First-principles data

We ran scalar-relativistic CCSD(T) on the isolated neutral Be–Bi diatomic system (lowest electronic state found, head-on collision, by centre-of-mass energy) (remark: not checked against measurements; lacks spin-orbit coupling, which matters here) and found that its closest-approach distance at 1 eV is 1.870 angstrom, its closest-approach distance at 3 eV is 1.700 angstrom, its closest-approach distance at 10 eV is 1.445 angstrom, its closest-approach distance at 30 eV is 1.154 angstrom and its closest-approach distance at 100 eV is 0.859 angstrom. We ran ωB97X-D3(BJ) on the gas-phase oxidative addition Rh(MeCp) + H2O → RhH(MeCp)(OH) and found that its charge on the rhodium centre in the product by Hirshfeld partitioning is 0.33 e. We ran RPBE + transition-state theory with r²SCAN vibrations on Al on Ca's site paired with one Ca vacancy in Al4Ca (I4/mmm) (remark: the same calculation in r2SCAN missed its lab check on diffusion in compounds; a lower path may exist) and found that its log10 of the defect diffusivity in the basal plane in cm²/s at 300 °C is -17.1. When the dissociation of gaseous ZnCl2(PH3) into ZnCl2 and PH3 is calculated with B2GP-PLYP-D3(BJ)//ωB97X-D3(BJ) (remark: not checked against measurements), the bond dissociation energy D_0 is 0.45 eV. When the (11-25)[1-100] symmetric tilt grain boundary in hcp Hf is calculated with r²SCAN (remark: not checked against measurements; a lower structure may exist; may depend on the cell's size), the W_sep (work of separation) is 3.52 J m⁻². We ran r²SCAN+rVV10 on r²SCAN geometries on one impact of a neutral 25 eV He atom on bare W(100) (incident along the normal, on a line that passes 0.77 Å from W at the top and 1.23 Å from W 1.5 Å below the top, slab at 0 K, at the moment of the greatest force on the projectile) (remark: not checked against measurements; one trajectory, not a mean) and found that its E_pot relative to the resting slab plus the isolated projectile is 22.50 eV. When the addition VOCl3(g) + N2H4(g) → V(NH2NH)(OH)Cl3(g) is calculated with PBE0-D3(BJ)//ωB97X-D3(BJ) (remark: not checked against measurements), the ΔH of reaction at 298 K is 26.8 kJ mol⁻¹. When Ge–H bond cleavage in the germanium cluster model Ge(GeH3)2(OH)-H by OH⁻ in aqueous solution (3 further explicit waters, etchant at 1 mol/L, an alternative to the lowest path found, associative path) is calculated with ωB97M-V/C-PCM//B3LYP-D4 (remark: this method missed its lab check; ωB97M-V's barriers for Ge and SiGe are far above those from measured etch rates), the Gibbs free energy barrier at 25 °C (largest rise from the reactants or any preceding minimum) is 100.3 kJ mol⁻¹. We ran LDA on r²SCAN+rVV10 geometries on (0001)-oriented wurtzite-type GaN between N-terminated WN(0001) electrodes at zero bias (8 cation planes thick, NiAs-type WN strained to fit the film, abrupt single-domain model) (remark: not checked against measurements; an electrode reconstructed) and found that its out-of-plane E-field in the film (negative if depolarizing) is 0.4 MV/cm. When a surface Ni atom (bonded to H, 6 Al and 3 Ni, and to Se of the adsorbate; 0.1 Å below the adsorbate-free surface's top heavy atom; one of 2 alike) beside reacted H2Se (split into Se (on Al and Ni) and 2 × H (on Ni)) on clean NiAl(110) (coverage 1.08 per nm²) is calculated with RPBE ΔSCF on r²SCAN+rVV10 geometries (remark: its lab check passed, but had no case like this; other products may be lower), the Fermi-referenced Ni 2p3/2 XPS binding energy calibrated to a single measured peak is 852.77 eV and the Ni 2p3/2 BE shift from the substrate signal is -0.10 eV. We ran r²SCAN on Rh (Fm-3m) (in tension along [110], other stresses relaxed) (remark: this method missed its lab check) and found that its ideal tensile strength (ITS, first local maximum in true stress) is 19.8 GPa and its σ_ideal/E is 0.046. We ran LDA on wurtzite Al0.83Sc0.17N with Ga on 50% of the cation sites (stress-free, one quasi-random Ga24Al16Sc8N48 cell, single domain) (remark: not checked against measurements) and found that its e33 is 1.50 C/m², its e31 is -0.60 C/m², its e15 is -0.33 C/m² and its e31,f is -1.21 C/m². We ran r²SCAN on an O atom (bonded to 3 Ga; 2.79 Å from the defect) at an O vacancy holding one H (charge +1; as H on metal; the missing O was bonded to 1 In and 2 Ga; nearest metals Ga at 1.8 Å, In at 2.0 Å, Ga at 2.7 Å, Ga at 3.0 Å and In at 3.2 Å) in amorphous In-Ga oxide (In:Ga = 1:1) (remark: such values missed their lab check; a learned potential made the glass) and found that its ¹⁷O QCC (C_Q) is 6.07 MHz and its electric-field-gradient (EFG) asymmetry η is 0.60. We ran r²SCAN ΔSCF on r²SCAN+rVV10 geometries on a Cl atom (bonded to Mo; one of 2 alike) of intact adsorbed MoOCl4 on hydroxylated monoclinic HfO2(-111), with 2.3 terminal OH and 2.3 bridging OH per nm² (coverage 0.76 per nm²) (remark: its lab check passed, but had no case like this; partly dissociated, with a bond stretched by over 18%; a bond of the surface opens; less sure, as electrons probably drifted into a level that the hole pulls down) and found that its Cl 2p3/2 binding energy (referenced to the vacuum level of the adsorbate-free surface, calibrated to one measured line) is 203.59 eV. We ran r²SCAN+rVV10 on regular Ga-O bonding site near the all-amorphous interface of Al2O3 on InGaZnO4 (2.3 Å into the amorphous InGaZnO4 from interface 1, total charge 0, reaction: among the atoms of Ga-O + H2, a step that breaks Ga-O, In-O, In-O, In-O, Zn-O, Zn-O, Zn-O, O-Al and H-H and forms In-O, In-O, Zn-O, Zn-H, Zn-O, O-H and O-Al) (remark: one path at one site in one model; may include a change elsewhere in the stack; not checked against measurements) and found that its initial-state energy relative to the isolated neutral site and gas-phase H2 is 0.36 eV and its EFS − E(site⁰) − E(H2, gas) is 1.06 eV. When the etch step *AlBr + *Br → AlBr2(g) (the Al is an adatom, and takes Br from the terrace) on RuAl(110) with 4.0 Br per nm² on its terrace (1.00 nm² cell) is calculated with rev-vdW-DF2//r²SCAN+rVV10 (remark: not checked against measurements; its electronic state is in doubt; other bonds change too; r2SCAN+rVV10's magnetism here may be an artefact; the open-shell product is less sure), the reaction energy to the separated products is 3.94 eV, the product desorption energy is 3.93 eV and the E_des (from the most stable adsorbed form found) is 3.61 eV. When Si (Fd-3m) is measured, the defect level above the valence band is 0.34 eV (for Ag, 300 K, acceptor) and the defect level below the conduction band is 0.593 eV (for Ag, acceptor). We ran HSE on a substitutional silver atom in diamond cubic Si (Fd-3m) (net spin 1 μB at charge 0 and 2 μB at charge -1) (remark: the spin is unsure) and found that its (0/-1) level relative to the valence band maximum is 0.66 eV and its (0/-1) level's depth below the conduction band minimum is 0.48 eV. When the etch step (*Ge)2GeCl2 → the surface without it + GeCl2(g) (GeCl2 leaving; once the site has reacted with 1 HCl) on (2×1) Ge(100) with Cl on every dimer atom, one each (1.28 nm² cell) is calculated with rev-vdW-DF2//r²SCAN+rVV10 (remark: r2SCAN+rVV10 missed its lab check on barriers; a lower path may exist; includes the strain of a crowded layer), the activation energy Ea is 0.76 eV, the ETS − E_intermediate for the reverse step is 0.44 eV and the overall activation barrier including product desorption (maximum energy increase from any state to a subsequent one) is 1.06 eV. When an O atom (bonded to 2 In and 1 Zn; 2.77 Å from the defect) at an O vacancy holding two H (charge 0; as two H on metals; the missing O was bonded to 2 In and 1 Ga; nearest metals Ga at 1.7 Å, In at 2.0 Å, In at 2.4 Å, Ga at 3.3 Å and Zn at 3.8 Å) in low-density amorphous structure of InGaZnO4 at 4.75 grams per cubic centimetre is calculated with LAK on r²SCAN geometries (remark: such values missed their lab check; a learned potential made the glass), the ¹⁷O QCC (C_Q) is 4.36 MHz. We ran HSE06 on r²SCAN geometries on an O atom (neighbours Ga at 1.83 Å (which has 5 O), Ga at 1.90 Å (5 O), In at 2.11 Å (4 O); 3.2 Å from the defect) at an O vacancy (charge +1; the missing O was bonded to 1 In and 3 Ga; nearest metals Ga at 2.1 Å, In at 2.1 Å, Ga at 2.2 Å, Ga at 2.4 Å and Ga at 3.2 Å) in amorphous InGaO_x (In/Ga = 1/2) (remark: a learned potential made the glass; it may ionize in a larger cell; this form is never the stable one in HSE06) and found that its s-channel spin population in the atom's projector augmented-wave sphere is 0.010 electrons and its l = 1 projected spin population in the atom's PAW augmentation sphere is 0.056 electrons. We ran CCSD(T)//ωB97X-D3(BJ) on the dissociation of AsCl3 into AsCl2 and Cl in the gas phase (remark: not checked against measurements) and found that its bond dissociation energy D_0 is 3.12 eV. When MeNH2 adsorbed on bare α-Al2O3(0001) (coverage 0.73 per nm², intact) is calculated with RPA+rSE@PBEsol//r²SCAN+rVV10, the adsorption energy, negative when adsorption is favourable is -2.00 eV. When gaseous Hf(NMe2)3(OH) (name: tris(dimethylamido)(hydroxo)hafnium) is calculated with binary-encounter-Bethe (BEB) theory on Hartree-Fock orbitals with an ωB97M-V threshold (remark: not checked against measurements; Hartree-Fock's electronic state may differ from DFT's), the σ_ion (total, electron impact, 8 eV) is 0.0375 Å², the σ_ion (total, electron impact, 10 eV) is 0.690 Å², the σ_ion (total, electron impact, 12 eV) is 1.66 Å², the σ_ion (total, electron impact, 15 eV) is 4.01 Å², the σ_ion (total, electron impact, 20 eV) is 9.96 Å² and the σ_ion (total, electron impact, 30 eV) is 19.2 Å². When an O atom (bonded to 2 In, 1 Ga and 1 Zn; 3.13 Å from the defect) at an O vacancy holding two H (charge 0; as two H on metals; the missing O was bonded to 1 In, 1 Ga and 2 Zn; nearest metals In at 1.9 Å, Ga at 2.0 Å, Zn at 2.1 Å, Zn at 2.2 Å and Zn at 3.6 Å) in amorphous oxide with a metal composition of In:Ga:Zn = 2:1:1 is calculated with r²SCAN (remark: not checked against measurements; a learned potential made the glass; with the core hole its sign may differ), the ΔEB(O 1s, initial state) with respect to the pristine-film O average is 0.37 eV and the initial-state ΔBE(O 1s) vs. the same atom without the defect is 0.00 eV.